Computed values

TiCoCu2 (Pmmm) by DFT (PBEsol) → net magnetization 0.09 μ_B/atom
Ti3O5 (Cmcm), (001) surface, 14.9 Å film by DFT (PBE) → net magnetization 0.00 μ_B/atom
Mn2FeCoPd2Ni10 (I4/mmm) by DFT (PBEsol) → net magnetization 1.16 μ_B/atom
Ni, (001) film, about 9 Å thick, with Fe for the outermost Ni by DFT (PBE) → net magnetization 1.50 μ_B/atom
CdCl2-type NiCl₂, two-dimensional crystal, 1 layer by PBE+D2 → net magnetization 0.67 μ_B/atom
CrFeNiCu (P4mm), (110) surface, 3.4 Å film by DFT (PBEsol) → net magnetization 0.82 μ_B/atom
FeB, (001) surface slab, about 7 Å thick, with P for the outermost B by DFT (PBEsol) → net magnetization 0.52 μ_B/atom
IrNi₃ (R3̄m) by optB88-vdW → net magnetization 0.56 μ_B/atom
BaCo₂As₂(101) slab (I4/mmm), 11.1 Å film by PW91 → net magnetization 0.07 μ_B/atom
Co2ZnSn (P4/mmm) by RPBE → net magnetization 0.12 μ_B/atom
CoNi₃O₆ (R3) by DFT (PBEsol) → net magnetization 0.27 μ_B/atom
MnFe₂Ni(110) slab (Pmmm), 4.1 Å film by DFT (PBEsol) → net magnetization 2.51 μ_B/atom